DFT results

crystal & symmetry & system & theory & result \\
\hline
Ga3Al2P4Sb & Imm2 & (100) surface, 7.9 Å film & DFT-HSE06 & calculated energy gap 1.18 eV \\
Ag3Al3Cu & R3 & - & DFT-r2SCAN & N(E) within ~0.4 eV of EF 0.279 states/eV per atom; arithmetic mean of the Voigt and Reuss shear moduli 33.43 GPa; Young's modulus (Voigt–Reuss–Hill average) 90.93 GPa; elastic modulus C11 153.9 GPa; elastic modulus C12 91.58 GPa; elastic modulus C13 74.75 GPa \\
(100)-oriented CrNa2O4 surface & I-42m & t_film = 5.5 Å & DFT-r2SCAN & electron affinity 3.26 eV \\
Co2PtPd & P4/mmm & - & SevenNet-l3i5 (machine-learned potential) & bulk elastic modulus 189 GPa \\